Computed values

DFT (r2SCAN) gives Ca2Rh5InSi2 (P4/mbm) a nearest neighbours (Rh–Si) of 2.36 Å, a nearest neighbours (Rh–In) of 2.82 Å and a nearest neighbours (Ca–Si) of 2.85 Å.
r2SCAN+U+rVV10 predicts that RbYVBr6 (P-31c) has a volume of 35 Å³/atom.
r2SCAN+rVV10 gives C5H4INO (Pna2_1) an electron density of states mass of 9.8 m_e, an effective density of conduction states at 300 K of 7.7e+20 per cm³, a distance to the next conduction band of 0.00 eV, a hole mass of 11 m_e, a hole density of states mass of 11 m_e and an effective density of valence states at 300 K of 9.4e+20 per cm³.
r2SCAN+rVV10 gives CsPdTe (C2/m) a quadrupole coupling size (Pd) of 73.5 MHz, a highest NQR line (Pd) of 19.8 MHz, a field gradient Vzz (Te) of -36.2 ×10²¹ V/m² and a field gradient's asymmetry (Te) of 0.15.
DFT (r2SCAN) gives Zr3Ir2Cu (Cmmm) a nearest neighbours (Zr–Cu) of 2.76 Å and a nearest neighbours (Zr–Ir) of 2.82 Å.
r2SCAN+rVV10 predicts that Na3CuSe2 (R-3c) has a volume of 24 Å³/atom.
DFT (r2SCAN) gives WPt14Cu (P4/mmm) a reflectance (450 nm) of 71 %, a reflectance (550 nm) of 74 %, a reflectance (633 nm) of 76 % and a reflectance (650 nm) of 77 %.
r2SCAN+rVV10 predicts that CaGeSe2 (Pm) has a mean electron effective mass of 0.31 m_e.